Calculated properties

HgMgSe2 in P3m1 | HSEsol | calculated lowest direct bandgap: 1.055 eV